formula & system & functional & result \\
\hline
[Cd(HSO$_4$)(H$_2$O)$_5$]+ (solvent: water) & octahedral, singlet, ligand bound by 1 sulfuryl O, protonated at sulfuryl O; ligand, in any protonation state: sulfate & ωB97M-V/SMD//B3LYP-D4 with no outer waters & E$_{HOMO}$ -10.701 eV; lowest virtual orbital energy ε$_L$ (possibly a diffuse state) 0.212 eV; continuum solvation energy -523.0 kJ/mol; total dipole moment (COM origin) 26.51 D \\
aqueous [RuO2(C6H6O7)(H2O)] & trigonal bipyramidal, triplet, ligand bound by 1 alcohol O and 1 carboxyl O, protonated at carboxyl O ×2; ligand, in any protonation state: citrate & ωB97M-V/SMD//B3LYP-D4 with no outer waters & E$_{HOMO}$ -10.321 eV; lowest virtual orbital energy ε$_L$ (possibly a diffuse state) -2.193 eV; continuum solvation energy -205.2 kJ/mol; molecular dipole moment 18.84 D \\
TeF$_2$(OH)$_3$⁻ (aq) & five-coordinate, distorted square pyramid, S = 0 & ωB97M-V/SMD//B3LYP-D4 with no outer waters & E$_{HOMO}$ -9.839 eV; lowest virtual orbital energy ε$_L$ (possibly a diffuse state) 0.746 eV; continuum solvation energy -276.3 kJ/mol; total dipole moment (COM origin) 3.89 D \\
[VO(C$_3$H$_2$O$_4$)(H$_2$O)$_3$] in water & distorted octahedral, doublet, ligand bound by 2 carboxyl O; ligand, in any protonation state: malonate & ωB97M-V/SMD//B3LYP-D4 with no outer waters & E$_{HOMO}$ -9.982 eV; lowest virtual orbital energy ε$_L$ (possibly a diffuse state) 0.371 eV; continuum solvation energy -242.8 kJ/mol; molecular dipole moment 19.10 D \\
AsO(C$_2$H$_3$O$_2$)(OH)⁻ (aq) & trigonal pyramidal, singlet, ligand bound by 1 carboxyl O; ligand, in any protonation state: acetate & ωB97M-V/SMD//B3LYP-D4 with no outer waters & E$_{HOMO}$ -9.068 eV; lowest virtual orbital energy ε$_L$ (possibly a diffuse state) 1.202 eV; continuum solvation energy -284.2 kJ/mol; total dipole moment (COM origin) 5.59 D \\
WO$_2$(C$_2$H$_3$O$_2$)$_2$(OH)(H$_2$O)⁻ (aq) & distorted octahedral, singlet, ligand bound by 2 carboxyl O; ligand, in any protonation state: acetate & ωB97M-V/SMD//B3LYP-D4 with no outer waters & E$_{HOMO}$ -10.198 eV; lowest virtual orbital energy ε$_L$ (possibly a diffuse state) 0.740 eV; continuum solvation energy -308.5 kJ/mol; total dipole moment (COM origin) 13.29 D \\